DFT results

Task: estimate the DFT (r2SCAN) result for a Br_Cl⁰ center (site 2 of 2) in ordered LiCl₀.₈Br₀.₂ [I4/mmm] (50 atoms per supercell, pure elements as reference).
Answer: defect formation energy 0.55 eV

Task: estimate the MACE-MPA-0 (machine-learned potential) result for NaLi3Sb2Nb2O12 [R3].
Answer: bulk modulus 124 GPa

Q: What does PW91 give for the (110) surface of fluorite-type cobalt disilicide (3.8 Å thick film)?
A: The density of states within about 0.2 eV of the Fermi level is 0.626 states/eV per atom.

Task: estimate the revTPSS result for a Nᵢ⁰ center in Ru (ruthenium) [Fm3̄m] (supercell of 27 atoms).
Answer: density of states within about 0.4 eV of the Fermi level 1.004 states/eV per atom